Formula; Case; Method; Remark; min E_seg vs. substitutional solute in bulk NiAl (E_seg < 0: segregation favored) [eV]
Cl substituting for Al at the Σ3 (112)[1-10] symmetric tilt grain boundary in NiAl with the CsCl structure; areal solute density 1/0.80 nm⁻²; r2SCAN meta-GGA; not checked against measurements; -0.75